{"formula": "W(110) (clean)", "case": "band of the W-O stretch of O bonded to C and two W (mixed with the skeletal bend at C bonded to O, Ru and three W; one mode per cell) at the reacting site after the step Ru(dmbd)(CO)3 → Ru(dmbd)(CO)2* + CO* (dmbd = 2,3-dimethylbutadiene), 1.1 nm² per periodic cell", "xc": "r2SCAN+rVV10", "remark": "the product may have lower forms", "average length of the bonds undergoing the stretching vibration [Å]": 2.237, "bond-projected interatomic force constant in Cartesian coordinates [eV/Å²]": 3.5, "weight of the assigned motion in the band [%]": 29}
{"formula": "bare InP(110)", "case": "N atom (in C6H18N3Sn; bonded to 2 C and Sn, and to In of the surface; one of 2 alike) of reacted Sn(NMe2)4 (split into C6H18N3Sn (on In) and C2H6N (on P)), coverage 0.68 per nm²", "xc": "PBEsol ΔSCF on r2SCAN+rVV10 geometries", "remark": "not checked against measurements; other products may be lower", "N 1s BE shift vs. N bonded to 2 C and Sn in Sn(NMe2)4(g) [eV]": -0.42}
{"formula": "β-trisilicon tetranitride", "case": "B incorporated on the Si sublattice, neutral charge state, 1 unpaired electron, defect concentration 1 × 10²⁰ cm⁻³", "xc": "HSE06 (partly with r2SCAN force constants) + T-matrix and Boltzmann transport", "remark": "the same calculation in r2SCAN missed its lab check; leaves out scattering by the defect's spin or reorientation; this method makes the pure crystal's conductivity far too high", "⟨τph-def⁻¹⟩ at 2 THz (mass difference only) [ns⁻¹]": 0.046, "⟨τph-def⁻¹⟩ at 3 THz (mass difference only) [ns⁻¹]": 0.30, "⟨τph-def⁻¹⟩ at 4 THz (mass difference only) [ns⁻¹]": 0.72, "⟨τph-def⁻¹⟩ at 6 THz (mass difference only) [ns⁻¹]": 3.9, "⟨τph-def⁻¹⟩ at 8 THz (mass difference only) [ns⁻¹]": 13, "⟨τph-def⁻¹⟩ at 12 THz (mass difference only) [ns⁻¹]": 22}
{"formula": "OH adsorbed on the (321) face of molybdenum already covered with 2.4 cyclopentadienyl ligands per square nanometer", "case": "slab cell with a surface area of 1.67 nm²", "xc": "r2SCAN+rVV10//rev-vdW-DF2", "remark": "the same calculation in rev-vdW-DF2 missed its lab check on clean surfaces; the layer rearranges into a lower form than its reference", "ΔEf [H2O(g)/H2(g) reference] [eV]": -1.79}
{"formula": "the reaction O3* → O2* + O* on Rh(111) precovered with 9.9 CO per nm²", "case": "1.01 nm² cell", "xc": "optB88-vdW//rev-vdW-DF2", "remark": "not checked against measurements; it may split as it lands", "reaction energy relative to isolated adsorbed species, without coadsorbate interactions [eV]": -1.95}
{"formula": "alpha-cristobalite SiO2 (101) surface carrying 4.9 × 10¹⁴ single silanols/cm²", "case": "band of the umbrella of CH3 bonded to C (one mode per cell) at the reacting site after the step Hf-O-H* + ZnEt2 → Hf-O-ZnEt* + C2H6 (earlier: HfCl4 binds at O-H and loses Cl as HCl, then H2O replaces the grafted group's Cl with OH, releasing HCl (three times)), 1.6 nm² per periodic cell", "xc": "rev-vdW-DF2", "remark": "not checked against measurements; the product may have lower forms", "IIR per cell (E ⊥ surface) [km/mol]": 0.4}
{"formula": "Pt(111) (clean surface)", "case": "C atom (in C5MoO5; bonded to O, and to 3 Pt of the surface) of reacted Mo(CO)6 (split into C5MoO5 (on Pt) and CO (on Pt)), surface coverage 0.94 nm⁻²", "xc": "r2SCAN ΔSCF on r2SCAN+rVV10 geometries", "remark": "its lab check passed, but had no case like this; other products may be lower", "binding energy of the C 1s photoemission line (zero at the Fermi level, calibrated using one measured line) [eV]": 285.77}
{"formula": "amorphous InGaZnO4 with 6.9 OH per nm²", "case": "reaction O-H* + O-GaMe2* → (O)2GaMe* + CH4 (later ligand exchange; following O-H* + GaMe3 → O-GaMe2* + CH4; the grafted Ga is bonded to two O of the surface), 1.16 nm² cell", "xc": "RPBE//r2SCAN+rVV10", "remark": "not checked against measurements; one patch of a glass that a learned potential made", "best-site reaction energy, products separated [eV]": -0.39}
{"formula": "monoclinic hafnium(IV) oxide", "sg": "P2_1/c, monoclinic", "case": "complex formed by S incorporated on the O sublattice and Sc incorporated on the Hf sublattice, charge 0, spin 1/2, on the O site with 3 Hf at a mean 2.08 Å, about C1 symmetry, nucleus: S with 2 O at 2.35 to 2.62 Å, 1 Sc at 2.41 Å and 3 Hf at 2.44 to 2.85 Å, part of the defect and with the most spin", "xc": "r2SCAN on HSE06 geometries", "remark": "this charge is never the stable one", "³³S nuclear quadrupole coupling constant [MHz]": -31.1, "site spin magnetisation (Voronoi-cell integration) [electrons]": 0.524}
{"formula": "AlCTa2", "sg": "P6_3/mmc, hexagonal", "case": "Pt diffusion via vacancies, substitutional on the Al site, paired with V_Al", "xc": "PBEsol on r2SCAN geometries", "remark": "not checked against measurements; activation energies built on it missed their lab check", "in-plane migration barrier, (001) plane [eV]": 0.64, "energy of the highest solute–vacancy exchange transition state above the lowest-energy solute–vacancy pair [eV]": 0.62}
{"formula": "SiCH3 adsorbed on Si/Ti-terminated Ti5Si3(0001)", "xc": "rev-vdW-DF2", "remark": "this method missed its lab check; the program warned about an electronic state", "formation energy taking CH4(g), SiH4(g) and H2(g) as reference states [eV]": -0.66}
{"formula": "Si–N bond scission by NH4⁺/HF2⁻ in water for the Si(NH2)3-N(SiH3)2 cluster model of silicon nitride", "case": "3 more waters included explicitly, 1 mol dm⁻³ etchant with its components already associated, proceeds associatively", "xc": "ωB97M-V/SMD//B3LYP-D4", "remark": "this method missed its lab check; probably overstates the barrier, as another protonated group would leave first; a lower path may exist; ωB97M-V's Si-N barriers are far below those from measured etch rates", "log10(k_Eyring/s⁻¹) per bond at 25 °C with 1 mol/L pre-associated etchant": -4.9}